First-principles data

* rearranged form of amorphous InGaZnO4 with OH, recoil ejection of OH from the surface, single 5.413 eV recoil event, entire OH fragment knocked perpendicularly away from the surface, initially held by 1 O–Ga bond with its O atom 1.33 Å lower than the highest atom, lateral cell area 1.16 nm², 0 K: r2SCAN molecular dynamics (remark: a learned potential made the glass) magnetization integrated over the atomic spheres of the OH at 7.06 fs 0.00 μ_B, magnetization integrated over the atomic spheres of the OH at 15.08 fs 0.00 μ_B, magnetization integrated over the atomic spheres of the OH at 24.05 fs 0.00 μ_B, magnetization integrated over the atomic spheres of the OH at 36.05 fs 0.46 μ_B, magnetization integrated over the atomic spheres of the OH at 51.05 fs 0.59 μ_B, magnetization integrated over the atomic spheres of the OH at 69.05 fs 0.66 μ_B
* amorphous SiO2 with 1.4 free OH per nm², recoil ejection of OH from the surface, kick along the outward normal to the group OH as a whole, which has 1 O-Si bond to the surface and whose O lies 0.11 Å below the highest atom, 1.45 nm² cell at 0 K, one trajectory after a recoil of 8.042 eV: r2SCAN molecular dynamics (remark: a learned potential made the glass) magnetization integrated over the atomic spheres of the OH at 5.78 fs 0.00 μ_B, magnetization integrated over the atomic spheres of the OH at 12.34 fs 0.00 μ_B, magnetization integrated over the atomic spheres of the OH at 20.22 fs 0.00 μ_B, magnetization integrated over the atomic spheres of the OH at 29.21 fs 0.46 μ_B, magnetization integrated over the atomic spheres of the OH at 44.21 fs 0.61 μ_B, magnetization integrated over the atomic spheres of the OH at 65.21 fs 0.65 μ_B